[binary-encounter-Bethe (BEB) theory on Hartree-Fock orbitals with an ωB97M-V threshold] gaseous Si(NCO)3, name: tris(isocyanato)silicon (remark: not checked against measurements): electron collisional ionisation rate coefficient in a Maxwellian plasma with kT_e = 2 eV = 2.2e-16 m³/s, electron collisional ionisation rate coefficient in a Maxwellian plasma with kT_e = 3 eV = 1.7e-15 m³/s, electron collisional ionisation rate coefficient in a Maxwellian plasma with kT_e = 5 eV = 1.2e-14 m³/s, electron collisional ionisation rate coefficient in a Maxwellian plasma with kT_e = 10 eV = 7.4e-14 m³/s
[HSE06] hexagonal GaN, F_N–P_N pair, most favourable atomic arrangement for each defect charge (remark: not checked against measurements): formation energy change ΔE_form at the VBM for defect charge +2 and a -1.5% hydrostatic change in cell volume = 390 meV, formation energy change ΔE_form at the VBM for defect charge +2 and a +1.5% hydrostatic change in cell volume = -384 meV, change in defect formation energy at -2% biaxial strain in the (001) plane for charge state +2, with the Fermi level at the VBM = 954 meV, change in defect formation energy at +2% biaxial strain in the (001) plane for charge state +2, with the Fermi level at the VBM = -681 meV, ΔE_form (-1% strain, uniaxial stress ∥ [100], q = +2, E_F at VBM, most stable orientation) = 224 meV, ΔE_form (+1% strain, uniaxial stress ∥ [100], q = +2, E_F at VBM, most stable orientation) = -98 meV
[rev-vdW-DF2//r²SCAN+rVV10] Si(001)-(2×1):Cl with rebonded SB steps, reaction SiH3(g) + Cl* → SiH3Cl(g) (abstraction by a radical) at a surface Si atom that is rebonded to a step, cell cross-section 4.73 nm² parallel to the surface (remark: r2SCAN+rVV10 missed its lab check on barriers; a barrierless path may exist; an electron probably moves on adsorption; the surface has already gained unpaired spins): activation energy with respect to the adsorbed reactant = 0.15 eV
[ωB97M-V/SMD//B3LYP-D4] reaction Si(SiH3)(OH)F-SiH3 + F⁻ (Si-Si cleavage, aqueous, Si cluster model), microsolvated by 3 extra waters, 1 mol/L etchant, associative route (remark: this method missed its lab check; in ωB97M-V/SMD it lies below a neighboring minimum, so is no barrier from that side): relative Gibbs energy of TS1 (Si-F formation, 25 °C, separated reactants taken as zero) = 7.1 kJ mol⁻¹